Relaxed structures from a DFT study of the reaction CH3* + H* → CH4(g) (recombinative desorption) at the two atoms of one dimer (Ge-CH3 and Sn-H) on otherwise Cl-covered Ge(001)-2×1

They can include metastable forms and reference structures, such as a clean host or a free molecule. Learned potentials proposed many of the starting structures, and made any amorphous part.

A slab (CCl14Ge111H36Sn), relaxed in r2SCAN+rVV10 with the first 64 atoms held:
163
Lattice="16.001 0 0 0 16.001 0 0 0 25" pbc="T T F"
H 2 0.829 6
H 6 0.829 6
H 10.001 0.829 6
H 14.001 0.829 6
H 2 3.171 6
H 6 3.171 6
H 10.001 3.171 6
H 14.001 3.171 6
H 2 4.829 6
H 6 4.829 6
H 10.001 4.829 6
H 14.001 4.829 6
H 2 7.171 6
H 6 7.171 6
H 10.001 7.171 6
H 14.001 7.171 6
H 2 8.83 6
H 6 8.83 6
H 10.001 8.83 6
H 14.001 8.83 6
H 2 11.172 6
H 6 11.172 6
H 10.001 11.172 6
H 14.001 11.172 6
H 2 12.83 6
H 6 12.83 6
H 10.001 12.83 6
H 14.001 12.83 6
H 2 15.172 6
H 6 15.172 6
H 10.001 15.172 6
H 14.001 15.172 6
Ge 2 2 7
Ge 6 2 7
Ge 10.001 2 7
Ge 14.001 2 7
Ge 2 6 7
Ge 6 6 7
Ge 10.001 6 7
Ge 14.001 6 7
Ge 2 10.001 7
Ge 6 10.001 7
Ge 10.001 10.001 7
Ge 14.001 10.001 7
Ge 2 14.001 7
Ge 6 14.001 7
Ge 10.001 14.001 7
Ge 14.001 14.001 7
Ge 0 2 8.414
Ge 4 2 8.414
Ge 8.001 2 8.414
Ge 12.001 2 8.414
Ge 0 6 8.414
Ge 4 6 8.414
Ge 8.001 6 8.414
Ge 12.001 6 8.414
Ge 0 10.001 8.414
Ge 4 10.001 8.414
Ge 8.001 10.001 8.414
Ge 12.001 10.001 8.414
Ge 0 14.001 8.414
Ge 4 14.001 8.414
Ge 8.001 14.001 8.414
Ge 12.001 14.001 8.414
Ge 4.027 0 9.822
Ge 7.972 0 9.821
Ge 12.026 0 9.823
Ge 15.974 0 9.821
Ge 4.03 4 9.823
Ge 7.976 4.001 9.825
Ge 12.02 4 9.825
Ge 15.973 4 9.821
Ge 4.031 8 9.821
Ge 7.976 8.001 9.824
Ge 12.03 8 9.82
Ge 15.972 8.001 9.823
Ge 4.03 12.001 9.823
Ge 7.976 12.001 9.825
Ge 12.021 12 9.825
Ge 15.973 12.002 9.821
Ge 2 0 11.159
Ge 9.997 0 11.16
Ge 2.001 3.998 11.156
Ge 9.996 4.011 11.174
Ge 2.001 8.001 11.154
Ge 10.006 8 11.158
Ge 2.001 12.003 11.156
Ge 9.997 11.99 11.174
Ge 5.999 0 11.307
Ge 14.002 0 11.307
Ge 6.003 4.004 11.311
Ge 13.998 3.998 11.304
Ge 6.001 8.001 11.309
Ge 14 8 11.31
Ge 6.003 11.998 11.311
Ge 13.998 12.003 11.304
Ge 1.999 2 12.535
Ge 9.997 2 12.538
Ge 2.003 6 12.529
Ge 10.006 6.017 12.55
Ge 2.003 10.001 12.529
Ge 10.006 9.984 12.55
Ge 1.999 14.001 12.535
Ge 9.997 14.001 12.538
Ge 6 2 12.762
Ge 14 1.998 12.763
Ge 6.016 6.003 12.769
Ge 13.995 5.994 12.759
Ge 6.016 9.998 12.769
Ge 13.995 10.007 12.759
Ge 6 14.001 12.763
Ge 14 14.002 12.763
Ge 0.088 1.999 14.078
Ge 3.912 1.999 14.076
Ge 8.084 2.002 14.084
Ge 11.913 1.981 14.078
Ge 0.086 5.993 14.064
Ge 3.915 6.001 14.071
Ge 11.919 5.985 14.082
Ge 8.101 6.058 14.091
Ge 8.101 9.944 14.091
Ge 0.087 10.006 14.064
Ge 3.916 10.001 14.071
Ge 11.919 10.016 14.083
Ge 0.088 14 14.078
Ge 3.912 14.002 14.077
Ge 8.084 14 14.084
Ge 11.913 14.02 14.078
Ge 0.739 -0.001 15.333
Ge 3.26 0 15.333
Ge 8.735 0 15.339
Ge 11.256 0 15.339
Ge 0.741 4.001 15.33
Ge 3.263 4.003 15.327
Ge 8.737 4.023 15.302
Ge 11.259 3.983 15.299
Ge 0.723 8 15.31
Ge 3.244 8.001 15.319
Ge 0.741 11.999 15.331
Ge 3.263 11.999 15.328
Ge 8.738 11.978 15.301
Ge 11.259 12.018 15.3
Ge 8.586 8.001 15.509
Sn 11.264 8.001 15.615
C 7.669 8.001 17.247
H 11.937 8.002 17.186
Cl 4.01 4.011 17.348
Cl 8.034 4.068 17.349
Cl 11.974 4.064 17.337
H 7.059 7.104 17.333
Cl 15.95 8 17.324
H 7.04 8.886 17.322
Cl 8.034 11.93 17.348
Cl 11.973 11.939 17.338
Cl 4.01 11.992 17.349
Cl 0.003 -0.001 17.355
Cl 3.998 0.001 17.355
Cl 8.001 0 17.363
Cl 11.996 0.001 17.36
Cl 0.006 4.007 17.354
Cl 3.954 8.001 17.36
Cl 0.007 11.993 17.354
H 8.413 8.014 18.041
